At the HISS level, Zn4Cd4S5Te3 (P3m1) (remark: doubtful) shows a calculated largest Eg near the Fermi energy of 0.940 eV.
At the DFT-r2SCAN level, SnCdPbS3 (P3m1) shows a formation energy per atom of -0.60 eV per atom.
At the DFT-HSE06 level, As_{Ta} in cubic perovskite TaKO3 (12.5% As) shows a calculated largest Eg near the Fermi energy of 3.167 eV and a calculated energy separation between the highest filled and lowest empty states of 3.167 eV. Experimentally, TaKO3 (Pm-3m) has a band gap of 3.6 eV (n-type).
At the MACE-MPA-0 (machine-learned potential) level, AlCuPt (P-3m1) shows a formation energy per atom of -0.65 eV per atom.
At the DFT-PBEsol level, Sc_{Ni} in Ni2B (I4/mcm) (1 in 16) shows a substitutional energy of -0.06 eV.
According to DFT-PBEsol, a substitutional vanadium impurity at the silver site in Ag2O3 (Fdd2) (1 in 12) has a substitutional energy of -6.96 eV.
According to DFT (LDA), Ag3Te (P63/mmc) (remark: doubtful: it includes the strain energy of another functional's geometry) has a formation energy per atom of 0.10 eV per atom.
According to DFT-r2SCAN, Re_{Cu} in Cu2BaO2 (I41/amd) (1 in 12) (remark: doubtful) has a substitutional energy of 2.98 eV.